crystal; space group; system; theory; remark; result
Cs2BeO2; P21/c; -; r2SCAN; -; "ρ 4.58 g/cm^3; decomposition energy (negative if stable) -24 meV/atom; crystal binding energy relative to isolated atoms 4.12 eV per atom"
RbPbIO6; P6322; gap: HSE06, wavelength: 589, thickness: 500; r2SCAN with independent particles and HSE06's gap; -; "difference in optical absorption threshold between polarizations 0.01 eV; α(589 nm) 0.00 per μm; photovoltaic efficiency limit for an absorber thickness of 500 nm 0.6 %; high-frequency dielectric constant ε_∞ in the independent-particle approximation 3.23; Abbe no. 23.6"
In2TeSe4; I4/m; -; Boltzmann equation in r2SCAN+rVV10; -; "fraction of the phonon thermal conductivity carried by interband tunneling at 300 K (r2SCAN BTE) 2.39 %; max-to-min anisotropy ratio of the phonon thermal conductivity at 300 K from r²SCAN BTE calculations 1.35; κ_lat along the lowest-conductivity axis (T = 300 K, BTE, r²SCAN) 2.93 W/(m K); mean fractional phonon linewidth at T = 300 K from r²SCAN Boltzmann transport calculations 1.90 %; isotropic average of the lattice thermal conductivity tensor at 300 K (Boltzmann transport, r2SCAN meta-GGA) 3.26 W/(m K)"
MgMnPd6; I4mm; -; r2SCAN; the magnetic order is undecided; "site magnetic moment (max.) 4.20 μB; J_s 0.51 T; absolute value of the spin polarization at E_F 39 %; energy change from FM to the most stable non-FM ordering 5 meV per magnetic atom"